DFT results

1. amorphous gallium zinc oxide with an atomic Ga:Zn ratio of 1:1, Zn atom (neighbours O at 1.92, 2.06 and 2.19 Å; H at 1.65 Å; nearest metal Ga at 2.68 Å; 1.65 Å from the defect) at an O vacancy with one H 2.8 Å away (charge -1; as H on metal; the missing O was bonded to 2 Ga and 1 Zn; the metals nearest to the vacant site are Ga at 1.5 Å, Zn at 1.9 Å, Ga at 2.1 Å, Zn at 3.3 Å and Ga at 3.4 Å): r2SCAN (remark: not checked against measurements; a learned potential made the glass; metals trap two of the electrons; without the cell's charged background, about 0.2 eV higher per unit of positive charge; with the core hole its sign may differ) initial-state Zn 1s binding-energy shift (relative to its element's mean in the defect-free film) 0.89 eV, initial-state Zn 1s binding-energy shift (relative to the same atom without the defect) 0.34 eV
2. am-Ga2O3, O atom (bonded to 3 Ga; 2.78 Å from the defect) at an O vacancy (charge 0; the missing O was bonded to 2 Ga; nearest metals Ga at 1.4 Å, Ga at 1.6 Å, Ga at 2.7 Å, Ga at 3.6 Å and Ga at 3.6 Å): HSE06 on r2SCAN geometries (remark: such values missed their lab check; a learned potential made the glass) quadrupole coupling C_Q of ¹⁷O 6.77 MHz
3. hafnium oxide in Pca2_1, pair made of a Zr-on-Hf substitution and a Zr-on-Hf substitution, charge -1, spin 1/2, about C1 symmetry, nucleus: O with 2 Hf at 2.01 to 2.08 Å and 1 Zr at 2.19 Å, 3.58 Å from the atom with the most spin: HSE06 (remark: the electron may be partly the host's own) principal ¹⁷O hyperfine value (smallest in size) -12.0 MHz, principal ¹⁷O hyperfine value (middle in size) -12.0 MHz, principal ¹⁷O hyperfine value (largest in size) -25.2 MHz, core-polarization part of the isotropic ¹⁷O hyperfine coupling 2.97 MHz
4. interstitial H near the interface of nitrided SiO2 on Si(110), 0.5 Å into the amorphous SiO2 from interface 1, bonded to 1 N at charge +1, bonded to 1 Si at charge -1: HSE06 (remark: one site in one model; the H stays a proton, with its electrons on the stack's own atoms; this method missed its lab check) effective correlation energy U (charge 0) -0.59 eV
5. germanium-doped 2H-MoS2 (P63/mmc) at a doping level of 7.7×10²⁰ atoms/cm³ (2.08% S-site substitution), bulk layered crystal, periodic array of neutral dopants, at the undoped r2SCAN+rVV10 lattice, site symmetry 3m: r2SCAN+rVV10 (remark: not checked against measurements) mean nearest-neighbor distance of Ge 2.496 Å, displacement of Ge from the lattice site 0.12 Å, mean nearest-neighbor distance of the replaced atom in the undoped host 2.405 Å
6. single In atom adsorbed at a close-packed step of Al(100): PBEsol (remark: the same calculation in r2SCAN+rVV10 missed its lab check on barriers) hopping barrier on the upper terrace 0.300 eV, hopping barrier along the step's foot 0.146 eV, barrier for descending the step by a hop, from its upper edge 0.559 eV, Ehrlich-Schwoebel barrier by a hop (descent saddle less terrace saddle) 0.223 eV, barrier for descending the step by exchange, from its upper edge 0.687 eV, Ehrlich-Schwoebel barrier by exchange (descent saddle less terrace saddle) 0.351 eV
7. polar orthorhombic (Pca21) Hf0.5Zr0.5O2 with Ba on 3.12% of the cation sites and compensating vacancies on 1.56% of the O sites, clamped to the polar phase's (001) plane at +1% biaxial strain, in its own lowest orientation, one quasi-random Zr16Hf15BaO63 cell: LDA (remark: not checked against measurements) energy relative to the polar Pca21 film -5.4 meV per formula unit
8. AgSbP2S6 monolayer, CuInP2S6 structure type, relaxed from a polar start: r2SCAN (remark: not checked against measurements; it has no polar well) lattice constant 6.348 Å, thickness between its outer atomic planes 3.40 Å, electrostatic potential step (vacuum above minus below) 0.002 V